Simulation summary

| Compound | Symmetry | Method | Computed band gap Eg [eV] |
|---|---|---|---|
| CsMgAsO₄ | R3̄ | DFT (r2SCAN) | 4.54 |